Simulation summary

fluorinated monoclinic HfO2(-111), with 18.3 F per nm², reaction Hf(tfac)3* + F* + Htfac(g) → Hf(tfac)4* + HF(g) (tfac = trifluoroacetylacetonate) at a top Hf atom (originally bonded to 6 F; already out on the surface, 6.3 Å from its lattice site), in a rebuilt form of the surface, 1.31 nm² cell / ωB97M-V//r2SCAN+rVV10 (remark: not checked against measurements; a state may be metastable; crowded by its periodic images; includes a rearrangement of the surface; the surface has many rebuilt forms, and lower ones may exist; the surface is metastable, as it has a lower form) / ligand-uptake reaction energy: -0.12 eV
hydroxylated α-Al2O3(1-102), with 4.1 terminal OH and 4.1 bridging OH per nm², band of the bend of OH bonded to three Al (the lower in wavenumber of 2 such; 4 modes per cell) at the reacting site before the step O-H* + HfCl4 → O-HfCl3* + HCl, 1.2 nm² cell / r2SCAN+rVV10 (remark: such values missed their lab check in r2SCAN+rVV10) / intensity-weighted band center in the harmonic approximation: 1109 1/cm / harmonic wavenumber with deuterium substituted for hydrogen: 801 1/cm
a shorted capacitor of wurtzite Al0.67Sc0.33N (0001) between Pt(111) electrodes, 8 cation planes thick, ordered alloy with zigzag chains of the rarer cation, fcc Pt strained to fit the film, abrupt single-domain model, with Mo in place of the metal of the electrode's first plane at its top interface, at the top electrode / RPBE on r2SCAN+rVV10 geometries (remark: the same calculation in r2SCAN+rVV10 missed its lab check; an electrode reconstructed; includes any change in the interface's bonding) / change in the interfacial barrier EC − EF on ferroelectric switching (P away from minus toward the electrode): -0.65 eV
shorted MFM stack of TiC(110)/o-Hf0.5Zr0.5O2(001) (Pca21)/TiC(110), 8 cation planes thick, ordered alloy, rock-salt TiC strained to fit the film, single domain, polarization counted from cubic fluorite / LDA on r2SCAN+rVV10 geometries (remark: the same calculation in r2SCAN+rVV10 missed its lab check; an electrode reconstructed; an interface reacted; includes any change in the interface's bonding) / change in the interfacial barrier EC − EF on ferroelectric switching (P away from minus toward the electrode): 0.51 eV
the aqueous cleavage of the Ge-O bond of GeF3-OSi(OH)3 (a cluster model of a silicate of Ge) by acid hydrolysis with H3O⁺, 3 further explicit waters, etchant at 1 mol/L, associative path / ωB97M-V/SMD//B3LYP-D4 (remark: this method missed its lab check) / largest free energy barrier at 25 °C measured from the reactants or any preceding minimum: 35.8 kJ mol⁻¹ / log10 of the per-bond transition state theory rate in s⁻¹ at 25 °C in 1 M etchant: 6.5 / log10 of the bimolecular Eyring rate constant per bond (L mol⁻¹ s⁻¹, 25 °C, dilute limit): 6.5
α-cristobalite SiO2(101) with 4.9 single silanols per nm², C atom (in C3H9O3Si; bonded to 3 H and O; one of 3 alike) of the adsorbed product of the step O-H* + SiPh(OMe)3 → O-Si(OMe)3* + C6H6, coverage 0.61 per nm² / HSE06 ΔSCF on r2SCAN+rVV10 geometries (remark: not checked against measurements; the product may have lower forms) / core-level C 1s binding-energy shift relative to C bonded to 3 H and O in gaseous SiPh(OMe)3: 0.29 eV
Cl/Si(100)-(2×1) (two Cl per dimer, one on each atom), recoil ejection of SiCl from the surface, kick 50° from the outward normal at a random open azimuth to the group SiCl as a whole, which has 3 Si-Si bonds to the surface and whose Si lies 1.94 Å below the highest atom, 1.18 nm² cell at 0 K, one trajectory after a recoil of 8.587 eV, the departing fragment being the kicked atoms with any ligands that hung on them, less any that have broken away / r2SCAN molecular dynamics (remark: may be off, as the trajectory didn't conserve energy well) / restoring force on the departing fragment at 17.38 fs: 3.24 eV/Å / restoring force on the departing fragment at 38.41 fs: 2.80 eV/Å / restoring force on the departing fragment at 80.35 fs: 0.58 eV/Å / restoring force on the departing fragment at 148.12 fs: 0.44 eV/Å / restoring force on the departing fragment at 271.34 fs: -0.29 eV/Å / restoring force on the departing fragment at 501.87 fs: 1.22 eV/Å
single Sr atom on freestanding 1T-PtSe2 monolayer with one Se vacancy in the top Se layer, binding site reached from above, in-plane periodic sheet, 47 atoms per cell excluding the adatom / r2SCAN+rVV10 / HOMO energy referenced to vacuum at the atom-bearing face: -4.76 eV / LUMO energy relative to the vacuum level on the atom's side: -4.20 eV
amorphous La2Si2O7, reaction Si-O + HBr → Si-Br + H-O of one molecule with one Si-O bond, at one 1.66 Å bond picked as typical, with the attacked Si bonded to 4 O, and the leaving O to 2 Si at an angle of 118° to the bond / PBE0-D3(BJ) on r2SCAN+rVV10 geometries (remark: barely checked against measurements; a learned potential made the glass; other bonds change too; probably about 0.2 eV too low, to judge by coupled cluster on molecules; the search is unsure in glasses with a metal; the highest of 3 saddles; a higher saddle may lie on the way) / barrier height ΔE‡ relative to the infinitely separated molecule and glass: 1.61 eV
clean Pt(111), N atom (in C2H6N; bonded to 2 C, and to 2 Pt of the surface) of the adsorbed product of the step Ti(NMe2)4 → Ti(NMe2)3* + NMe2*, areal coverage of 0.94 per square nanometer / PBEsol ΔSCF on r2SCAN+rVV10 geometries (remark: not checked against measurements; the program warned about the relaxation's electronic state; the product may have lower forms) / N 1s BE shift vs. N bonded to 2 C and Ti in Ti(NMe2)4(g) (adsorbate-free surface WF added): 1.56 eV
CH2CHCH on the Al/Rh-terminated (110) surface of RhAl at an initial I coverage of 3.0 atoms nm⁻², 1.01 nm² surface supercell / optB88-vdW//rev-vdW-DF2 (remark: the same calculation in rev-vdW-DF2 missed its lab check on clean surfaces) / formation energy ΔEf with respect to gaseous CH4 and H2: 3.08 eV / E_ads − E_ads(clean surface), positive if weaker: -0.19 eV
Ba-doped antipolar orthorhombic Pbca Hf0.5Zr0.5O2 with 3.12% Ba on the cation sites and 1.56% charge-compensating O vacancies on the O sites, epitaxially strained to the (111) plane of the polar phase at -1% biaxial strain, in its own lowest-energy orientation, single Zr16Hf15BaO63 SQS / r2SCAN+rVV10 / average Bader charge per Ba atom: 1.53 e / average Bader charge per Hf atom: 2.72 e / average Bader charge per Zr atom: 2.68 e / average Bader charge per O atom: -1.35 e
solid In(C13H25N2)(Me)2 (C13H25N2 has SMILES CC(=CC(C)=NC(C)(C)C)[N-]C(C)(C)C), molecular crystal, space group Fdd2, 2 formula units per primitive cell, hypothetical packing copied from the Al analogue / PBE0-D4//rev-vdW-DF2 (remark: the same calculation in rev-vdW-DF2 missed its lab check on differences between like compounds; the real compound may be bridged, and far less volatile) / static-lattice sublimation energy: 98.3 kJ mol⁻¹ / sublimation enthalpy at 298 K from the static energy with a −2RT correction: 93.4 kJ mol⁻¹ / dispersion component (D4) of the static energy of sublimation: 106.8 kJ mol⁻¹
amorphous Al2O3 on SnO(001), Sn atom (bonded to 4 O at 2.06 to 2.14 Å and 1 Al at 2.66 Å; 1.9 Å from the defect's centre; 2.0 Å into the SnO from the interface) at a regular Sn-Al bond with added H (charge +1; 0.3 Å into the SnO from the interface) in a stack / r2SCAN ΔSCF on HSE06+D3(BJ) geometries (remark: atoms' shifts narrowly missed their lab check; one small model of the interface; the passivant doesn't stay bonded at the defect; the named bond stays whole, and another breaks) / Sn 3d BE shift (reference: mean line position inside defect-free SnO): 0.70 eV
titanium disilicide (TiSi2) (Cmcm, #63), Sb impurity, rich limits from the elemental reference phases or the onset of spontaneous vacancy formation, neglecting secondary compound phases / optB86b-vdW on r2SCAN geometries (remark: not checked against measurements) / Q_int (equilibrium, Ti-rich, from the most stable site): 7.64 eV / Q_int (equilibrium, Si-rich, from the most stable site): 6.79 eV
a-InGaO (In:Ga = 2:1), Ga atom (neighbours O at 1.84, 1.87, 1.92 and 1.97 Å; H at 1.73 Å; nearest metal In at 3.11 Å; 1.73 Å from the defect) at an O vacancy with one H 4.3 Å away (charge -1; as H on metal; the missing O was bonded to 2 In and 1 Ga; the metals nearest to the vacant site are In at 1.8 Å, In at 2.0 Å, In at 2.2 Å, In at 2.3 Å and In at 3.8 Å) / HSE06 ΔSCF on r2SCAN geometries (remark: not checked against measurements; a learned potential made the glass; it may ionize in a larger cell; metals trap two of the electrons, and in HSE06 such forms are almost never as stable as charge +1; without the cell's charged background, about 0.2 eV higher per unit of positive charge) / Ga 2p core-level shift (CLS) from the mean Ga binding energy in the pristine film: -0.42 eV